r2SCAN+rVV10 predicts that Mg2InBi (space group P21/m) has an electrons per atom (filled shells, In 5s) of 1.5, a band centre from the Fermi level (filled shells, In 5s) of -5.31 eV, an electrons per atom (filled shells, In 5p) of 2.6, a band centre from the Fermi level (filled shells, In 5p) of -3.11 eV, an electrons per atom (filled shells, Bi 6s) of 1.9 and a band centre from the Fermi level (filled shells, Bi 6s) of -11.19 eV.